{"compound": "a single Ni adatom on one layer of pseudomorphic Ni on Cu(100)", "method": "PBEsol", "remark": "the added element's arrangement is assumed", "adatom–Ni bond length (shortest) at the lowest-barrier diffusion transition state [Å]": 2.17, "z_TS − z_top(clean) for the lowest-barrier hop [Å]": 1.55, "Bader charge at the saddle point of the lowest-barrier hop [e]": 0.07, "unsigned Hirshfeld spin moment of the adatom in the transition state for the easiest hop [μB]": 0.89}